Simulation summary

Calculations on interstitial H neighboring a C substitutional on O in cubic In$_2$O$_3$ (spin-polarized, total moment 1 μB at charge state 0 and 0 μB at charge state -1) with DD-r²SCAN (remark: one charge is never the lowest (negative U); such values missed their lab check) yield a Franck-Condon photoionization energy for electron release from charge -1 of 1.61 eV.
Calculations on an O interstitial in cubic Y$_2$O$_3$ (spin-polarized, total moment 1 μB at charge state -1 and 0 μB at charge state -2) with r2SCAN (remark: one charge is never the lowest (negative U); the host also self-traps holes; such energies were too low in their lab check) yield a vertical photoionisation energy for hole release from charge state -1 of 2.48 eV.
With r2SCAN, we obtain for a C substitutional on Si in β-Si$_3$N$_4$ (spin-polarized, total moment 0 μB at charge state -2 and 1 μB at charge state -3) (remark: one charge is never the lowest (negative U); such energies were too low in their lab check) a Franck-Condon photoionization energy for electron release from charge -3 of 1.93 eV and a vertical optical emission energy, defect to valence band, charge -3 before capture of 3.05 eV.
With HISS, we obtain for interstitial Fe in monoclinic HfO2 [P21/c] (net spin 3 μB at charge +1 and 2 μB at charge 0) (remark: such values missed their lab check) a Franck-Condon photoionization energy for electron release from charge 0 of 2.35 eV.